Computed values

Bi2SeSCl2 (space group Pmc21) by DFT-LDA (remark: doubtful: it includes the strain energy of another functional's geometry) => ΔE_mix vs. Pnma BiSCl and Pnma BiSeCl 5.915 meV atom⁻¹